Calculated properties

DFT-r2SCAN gives cleavage through a sheet of Mn on Co sites in the (111) plane of CoSi2 (Fm-3m) (fluorite-type structure, 2.05 Mn per nm² or 1 per 4 primitive cells of the plane, neutral cell, cut between atomic planes 1.53 Å apart, with Si outermost on both sides) (remark: not checked against measurements) a change in the rigid work of separation per Mn atom (from the pure crystal's) of -0.33 eV, a peak traction (in rigid separation) of 30.1 GPa and a relative change in the peak traction (from the pure crystal's) of -2.0 %.
r²SCAN+rVV10 on r²SCAN geometries predicts that (001) cleavage through a layer of substitutional Mn on Mo sites in MoSi2 (I4/mmm) (C11b-type structure, Mn coverage 2.44 nm⁻² (1 per 4 in-plane primitive cells), neutral supercell, cut across a 1.33 Å interplanar gap, both faces Si-terminated) (remark: not checked against measurements) has a change in the rigid work of separation per Mn atom (from the pure crystal's) of -0.56 eV, a peak traction (in rigid separation, estimated at r2SCAN's peak opening) of 35.2 GPa and a relative change in the peak traction (from the pure crystal's, estimated at r2SCAN's peak opening) of -3.3 %.